Simulation summary

According to hybrid DFT (HSE06), Ru₂ZrSiGe (I4mm, No. 107) has a longitudinal wave speed c_L in a polycrystal of 6.144 km s⁻¹, a transverse elastic wave velocity in the polycrystal of 3.204 km s⁻¹ and a Debye characteristic temperature from elastic data of 424.9 K.

According to WC, ordered PbSe₀.₅Te₀.₅ (110) (P2/m, No. 10) (7.7 Å thick film) (remark: doubtful: it includes the strain energy of another functional's geometry) has a surface energy per unit area of 0.50 J/m2.

According to DFT (PBEsol), FeBaN₃ (010) (C2/m, No. 12) (8.9 Å thick film) has a work function Φ of 2.79 eV.

At the DFT (LDA) level, HfSb₂ (I4/mcm, No. 140) (remark: doubtful: it includes the strain energy of another functional's geometry) shows a heat of formation of -0.47 eV atom⁻¹.